Simulation summary

With r2SCAN+rVV10, we obtain for a shorted capacitor of tetragonal (P4mm) BaTiO3 (001) between TiC(001) electrodes (16 cation planes thick, ending in TiO2 below and BaO above, rock-salt TiC strained to fit the film, abrupt single-domain model, polarized away from the top interface, at the interface that the polarization points toward) (remark: not checked against measurements; the electrode is strained by up to 8.2%) an area-normalized count of contacts between Ti in the film and Ti in the electrode of 25.4 per nm², a smallest d(Ti–Ti) between film and electrode of 2.89 Å and an average Ti(film)–Ti(electrode) contact distance of 2.90 Å.